{"compound": "Al3Hf", "space_group": "#221", "system": "at a pressure of 12 GPa", "method": "PBEsol", "average volume per atom [A^3/atom]": 15.2}
{"compound": "AlV2", "space_group": "#63", "system": "(010) in-plane biaxial strain of +1%", "method": "HSE06", "average volume per atom [A^3/atom]": 13.8}
{"compound": "Zr2Hf2CN", "space_group": "#65", "method": "r2SCAN", "average volume per atom [A^3/atom]": 16.2}
{"compound": "Au4In2SnBi3Sb2", "space_group": "I-42m", "method": "PET-MAD-S 1.6 (machine-learned potential)", "average volume per atom [A^3/atom]": 26.7}
{"compound": "TlMgO6I", "space_group": "#149", "method": "MACE-MPA-0 (machine-learned potential)", "average volume per atom [A^3/atom]": 12.8}
{"compound": "Zn4HgTe4S", "space_group": "#82", "method": "r2SCAN", "average volume per atom [A^3/atom]": 27.6}
{"compound": "Al5P3Sb2", "space_group": "R3m", "method": "PBEsol", "average volume per atom [A^3/atom]": 23.7}
{"compound": "Cd6TeSe5", "space_group": "#157", "method": "PBEsol", "average volume per atom [A^3/atom]": 29.1}
{"compound": "AgAuCa", "space_group": "#74", "method": "r2SCAN+rVV10", "average volume per atom [A^3/atom]": 21.1}
{"compound": "AlIn2N2Sb", "space_group": "#156", "method": "HSE06", "average volume per atom [A^3/atom]": 18.5}
{"compound": "Hf2BiNaO6", "space_group": "#146", "system": "under uniaxial strain of +1% in the [11-20] direction", "method": "PBEsol", "average volume per atom [A^3/atom]": 13.4}
{"compound": "AuF3", "space_group": "P6322", "method": "WC", "average volume per atom [A^3/atom]": 14.5}
{"compound": "Al4NiPdY2", "space_group": "#38", "method": "PET-OMat-S (machine-learned potential)", "average volume per atom [A^3/atom]": 18.6}
{"compound": "InAl5Mg2", "space_group": "#21", "method": "PET-OMat-S (machine-learned potential)", "average volume per atom [A^3/atom]": 19.1}
{"compound": "In3AgSb2Te2", "space_group": "#115", "system": "(001) in-plane biaxial strain of +3%", "method": "r2SCAN", "average volume per atom [A^3/atom]": 35.4}
{"compound": "LaClBrI", "space_group": "#160", "method": "LDA", "average volume per atom [A^3/atom]": 32.0}
{"compound": "Cd2CaSr", "space_group": "#225", "method": "PBEsol", "average volume per atom [A^3/atom]": 29.2}
{"compound": "half-Heusler SnPtZr", "system": "under uniaxial strain of +1.5% in the [001] direction", "method": "PBEsol", "average volume per atom [A^3/atom]": 21.3}
{"compound": "PdIrGeSi", "space_group": "#31", "method": "r2SCAN+rVV10", "average volume per atom [A^3/atom]": 15.0}
{"compound": "Ga6Sb3Se2S", "space_group": "#12", "method": "HSE06", "average volume per atom [A^3/atom]": 21.6}
{"compound": "Au2VNb", "space_group": "#123", "system": "(110) in-plane biaxial strain of -0.75%", "method": "r2SCAN", "average volume per atom [A^3/atom]": 16.2}
{"compound": "AgBTe2", "space_group": "I-42d", "method": "HSE06", "average volume per atom [A^3/atom]": 24.1}
{"compound": "SnMg3SrN4", "space_group": "#8", "system": "(001) in-plane biaxial strain of +2.25%", "method": "HSE06", "average volume per atom [A^3/atom]": 14.4}
{"compound": "InNiPd", "space_group": "#129", "method": "PBEsol", "average volume per atom [A^3/atom]": 15.6}
{"compound": "Bi3AuCu2Mg6", "space_group": "#71", "method": "PET-MAD-S 1.6 (machine-learned potential)", "average volume per atom [A^3/atom]": 22.1}
{"compound": "Zn4Hg3Te7", "space_group": "#119", "method": "r2SCAN", "average volume per atom [A^3/atom]": 31.4}
{"compound": "Sc3AsS2", "space_group": "#164", "method": "PET-OMat-S (machine-learned potential)", "average volume per atom [A^3/atom]": 18.7}
{"compound": "SnF3", "space_group": "C2/m", "method": "r2SCAN+D3(BJ)", "average volume per atom [A^3/atom]": 12.7}
{"compound": "Ag3SbTe4", "space_group": "C2/m", "method": "HSE06", "average volume per atom [A^3/atom]": 26.8}
{"compound": "Ru3HgSiGe", "space_group": "I4/mmm", "method": "BEEF-vdW", "average volume per atom [A^3/atom]": 14.9}
{"compound": "VBi2SbO8", "space_group": "#82", "system": "at a pressure of 10 GPa", "method": "CHGNet 0.3.0 (machine-learned potential)", "average volume per atom [A^3/atom]": 12.6}
{"compound": "AuGeAs2", "space_group": "#12", "system": "at a pressure of 10 GPa", "method": "r2SCAN+SOC", "average volume per atom [A^3/atom]": 18.1}